[harmonic transition-state theory on rev-vdW-DF2] reaction cyclo[C(CCH2)CCHCHCH]* → cyclo[CCCHCHCH]* + CH2C* on Si-terminated NiSi2(111) (remark: this method missed its lab check on barriers): log10(kf/s⁻¹) at 200 °C = -3.3, log10(kf/s⁻¹) at 300 °C = -0.5, log10(kf/s⁻¹) at 400 °C = 1.5, log10 of the reverse rate coefficient in s⁻¹ per surface site at 300 °C, for unit coverages of the reacting species = 4.4
[r2SCAN] D019 MoIr3 (remark: not checked against measurements): (ħω_p,a)² = 30.1 eV², ħ²ω_p² (Drude, E ∥ c) = 32.1 eV²